With PBEsol on HSE06 geometries, we obtain for interstitial Pt in α-quartz SiO2 (space group P3221) (charge +1, spin 1/2, about C2 symmetry, nucleus: Pt with 2 O at 2.05 Å, part of the defect and with the most spin) a net spin within the atom's Voronoi cell of 0.714 electrons.
Calculations on interstitial Si (Si$_{\mathrm{i}}$) in diamond cubic Si (charge +1, spin 1/2, about C3v symmetry, nucleus: Si with 4 Si at 2.35 to 2.37 Å, 4.49 Å from the atom with the most spin, mean of 3 alike) with HSE06 hybrid DFT (remark: this charge is never the stable one) yield a net spin within the atom's Voronoi cell of 0.026 electrons, a s-orbital spin population in the atom's PAW sphere of 0.007 electrons and a local p-channel spin population (PAW-sphere projection) of 0.008 electrons.
With r2SCAN on HSE06 geometries, we obtain for a pair made of interstitial O and a Si-on-Hf substitution (O$_{\mathrm{i}}$–Si$_{\mathrm{Hf}}$) in monoclinic HfO$_{2}$ (charge -1, spin 1/2, about C1 symmetry, nucleus: Hf with 8 O at 2.06 to 2.37 Å, 2.16 Å from the atom with the most spin) (remark: this charge is never the stable one) a net spin within the atom's Voronoi cell of -0.009 electrons.
Calculations on the W interstitial (W$_{\mathrm{i}}$) in 4H-SiC (4H polytype, charge +3, spin 1/2, about Cs symmetry, nucleus: Si with 3 C at 1.75 to 1.91 Å and 1 W at 2.25 Å, 2.25 Å from the atom with the most spin) with PBEsol on HSE06 geometries yield a net spin within the atom's Voronoi cell of -0.002 electrons.
With DD-PBE0 on HSE06 geometries, we obtain for a vacancy of O in rutile TiO2 (space group P42/mnm) (charge +1, spin 1/2, about Cs symmetry, nucleus: Ti with 6 O at 1.91 to 1.99 Å, 3.51 Å from the atom with the most spin) (remark: the defect's images may have set the spin's place; its structure isn't quite that of the measured centre) a net spin within the atom's Voronoi cell of 0.025 electrons.
Calculations on the Pt interstitial (Pt$_{\mathrm{i}}$) in beta-Si$_{3}$N$_{4}$ (charge -1, spin 1/2, about C3h symmetry, nucleus: Pt with 9 N at 2.55 to 2.93 Å and 3 Si at 2.58 Å, part of the defect and with the most spin) with DD-PBE0 on HSE06 geometries (remark: this charge is never the stable one) yield a net spin within the atom's Voronoi cell of 0.370 electrons.
With r2SCAN on HSE06 geometries, we obtain for a vacancy of Ge in diamond-cubic Ge (space group Fd-3m) (at the measured lattice, charge -1, spin 1/2, about Cs symmetry, nucleus: Ge with 4 Ge at 2.45 to 2.49 Å, 2.49 Å from the atom with the most spin, mean of 2 alike) (remark: probably depends on the cell's size; sensitive to the k-mesh) a net spin within the atom's Voronoi cell of 0.037 electrons.
With PBEsol on HSE06 geometries, we obtain for a pair made of the N vacancy and O on the N site (V$_{\mathrm{N}}$–O$_{\mathrm{N}}$) in sinoite (Si$_{2}$N$_{2}$O) (charge +1, spin 1/2, about C1 symmetry, nucleus: Si with 1 O at 1.62 Å and 3 N at 1.71 to 1.73 Å, 3.0 Å from the atom with the most spin) (remark: this charge is never the stable one) a net spin within the atom's Voronoi cell of 0.007 electrons.
Calculations on a pair made of the H interstitial and a N-on-O substitution (H$_{\mathrm{i}}$–N$_{\mathrm{O}}$) in m-ZrO$_{2}$ (charge -1, spin 1/2, on the O site with 3 Zr at a mean 2.09 Å, about C1 symmetry, nucleus: Zr with 6 O at 2.13 to 2.28 Å, 1 N at 2.17 Å and 1 H at 2.41 Å, with the most spin) with HSE06 hybrid DFT (remark: this charge is never the stable one) yield a net spin within the atom's Voronoi cell of 0.300 electrons, a s-orbital spin population in the atom's PAW sphere of 0.024 electrons, a d-projected spin magnetization within the atom's PAW sphere of 0.222 electrons and a f-projected spin magnetization within the atom's PAW sphere of 0.001 electrons.
With r2SCAN on HSE06 geometries, we obtain for C on Al's site next to a vacancy of Al in α-Al2O3 (space group R-3c) (charge -1, spin 1/2, about C1 symmetry, nucleus: C with 3 O at 1.28 to 1.29 Å, part of the defect, 2.88 Å from the atom with the most spin) a net spin within the atom's Voronoi cell of -0.001 electrons.
With PBEsol on HSE06 geometries, we obtain for a Mg-on-Hf substitution (Mg$_{\mathrm{Hf}}$) in ordered Hf$_{0.5}$Zr$_{0.5}$O$_{2}$ (space group Pc) (polar orthorhombic phase, Hf and Zr in alternate (001) planes, charge -1, spin 1/2, about C1 symmetry, nucleus: Hf with 7 O at 2.03 to 2.26 Å, 2.26 Å from the atom with the most spin) a net spin within the atom's Voronoi cell of -0.010 electrons.